Calculated properties

Sb, (0001) surface slab, thickness of about 11 Å, with substitution of the outermost Sb by Bi
functional: PBE
E_vac − E_VBM: 4.00 eV

MgCd3SSe3 [No. 160], (11-20) slab, 10.6 Å thick
functional: PBEsol
E_vac − E_VBM: 5.85 eV

aluminum antimonide (AlSb) [No. 216], (110) slab, 17.6 Å thick
functional: LAK
E_vac − E_VBM: 5.01 eV
experimental value: ionisation energy = 5.15 eV (single crystal, (110) face, photoelectric threshold)

W3SeS5, sheet
functional: rev-vdW-DF2
remark: doubtful
E_vac − E_VBM: 5.93 eV